{"compound": "FePdNi₄", "space_group": "C2/m, no. 12", "system": "(1 1 0) surface, 12.8 Å thin film", "method": "GGA-PBEsol", "mean distance to the nearest neighbour [Å]": 2.425, "distance between the film's outermost nuclei [Å]": 11.46, "shortest distance between two atoms [Å]": 2.366}
{"compound": "MgZn₆O₇", "space_group": "Cm, no. 8", "system": "neutral interstitial hydrogen atom, 28 atoms per supercell, pure elements as reference", "method": "GGA-PBEsol", "formation energy [eV]": 1.21}